Calculated properties

r2SCAN+U run on Ti2GdNaO6 [Pmc21, no. 26] finished: shear modulus = 88 GPa, modulus of elasticity = 225 GPa
r²SCAN run on Al3Fe4Si [I4/mmm, no. 139] finished: shear modulus = 80 GPa, modulus of elasticity = 191 GPa